Formula, Space group, System, Functional, Remark, Result
triclinic Sr3As11P3, No. 1, -, r2SCAN+rVV10, -, ΔH_f -0.42 eV/atom
hexagonal Re3C, No. 194, -, r2SCAN, -, theoretical bandgap energy 0.00 eV
orthorhombic gallium(I) tetrachloroaluminate, No. 52, -, r2SCAN+rVV10, -, density 2.52 g cm⁻³; E_compound − E_competing phases 30 meV per atom; cohesion energy 3.53 eV/atom
tetragonal Hf2Cu, No. 140, -, isotropic Eliashberg theory in r2SCAN, -, isotropic Eliashberg T_c 7.8 K
hexagonal Zr3Ti3WSb2, No. 189, -, r2SCAN, the magnetic order is undecided, net magnetization 0.00 Bohr magnetons per atom
monoclinic CsBrClF, No. 8, -, r2SCAN, -, atomic volume 29.9 A^3/atom
trigonal RaZn2P2, No. 164, -, r2SCAN, -, ΔH_f -0.71 eV/atom
WC-type niobium nitride, -, -, PBEsol, -, λ⟨ω²⟩ 269 meV²; electron-phonon-coupling-weighted log-average phonon energy 37.3 meV
hexagonal Zr6RhBi2, No. 189, -, r2SCAN, -, atomic volume 22.6 A^3/atom
tetragonal CoGa10, No. 123, -, r2SCAN, -, atomic volume 16.8 A^3/atom
orthorhombic RbSbB2O6, No. 31, -, r2SCAN, -, net magnetization 0.00 Bohr magnetons per atom
cubic NaLi2Sb, No. 225, -, r2SCAN, -, static dielectric constant 15.3
tetragonal NdAgSb2, No. 129, "wavelength: 633, thickness: 10", r2SCAN+rVV10, -, smallest eigenvalue of the plasma frequency tensor 1.67 eV; middle principal plasma frequency normalised by the highest 1; power reflection coefficient at 633 nm 46 %; localized surface plasmon resonance quality factor −ε_1/ε_2 at 633 nm 0.00; CIELAB lightness 73; a* (redness/greenness) 1
tetragonal La4MgO6Te, No. 123, -, r2SCAN, -, density 6.22 g cm⁻³; E_compound − E_competing phases 81 meV per atom; cohesion energy 6.39 eV/atom
Na3BN2, C2/m, -, HSE06, -, theoretical minimum direct band gap 3.06 eV
K2LiRhH6, P-3m1, -, r2SCAN+rVV10, -, net magnetization 0.00 Bohr magnetons per atom
trigonal Mg3OsH8, No. 164, -, r2SCAN, -, density 4.29 g cm⁻³; E_compound − E_competing phases 81 meV per atom; cohesion energy 2.95 eV/atom
tetragonal Ti2CN, No. 141, -, r2SCAN, -, r2SCAN resistivity of a square wire of width 8 nm at 300 K 19.4 uOhm cm
monoclinic Zn(NH3)CN2, No. 14, -, G0W0@r2SCAN (with r2SCAN's spin-orbit coupling added), -, theoretical spin-orbit-corrected G0W0 minimum direct gap 5.69 eV; lowest direct bandgap relative to the fundamental bandgap (one-shot GW with spin-orbit interaction) 0.13 eV
rhombohedral MgAl2Se4, No. 166, -, "an independent-particle absorption spectrum (r2SCAN+rVV10, shifted to HSE06's gap)", -, Δn at 589 nm 0.079; refractive index at 589 nm 2.48; theoretical offset of the absorption edge above E_g 1.08 eV
monoclinic Cu2CoAlO4, No. 10, -, HSE06, -, theoretical minimum direct band gap 2.81 eV
rhombohedral Cs3Ag3Sb2, No. 166, -, r2SCAN+rVV10, -, atomic volume 36.2 A^3/atom
KRhSeS, P3m1, temperature: 300, PBEsol, -, "maximum directional κ_lat at T = 300 K from the phonon BTE with PBEsol force constants 11.49 W/m·K; smallest eigenvalue of κ_lat (PBEsol, phonon BTE, T = 300 K) 2.49 W/m·K; κ_L,max/κ_L,min at 300 K from the PBEsol phonon BTE 4.62; κ_l,avg (300 K, isotopically pure, BTE, PBEsol) 8.66 W/m·K; mean relative phonon linewidth at 300 K (BTE, PBEsol) 0.9 %; PBEsol BTE phonon MFP at 50% thermal conductivity accumulation at 300 K 33.6 nm"
orthorhombic LaNiGa2, No. 63, -, r2SCAN, -, theoretical bandgap energy 0.00 eV